Task: estimate the r2SCAN+U result for AgTiF6 in P-1.
Answer: μ0M 0.00 T and magnetic energy difference ΔE = E_other − EFM (lowest-energy other order) -5 meV per magnetic atom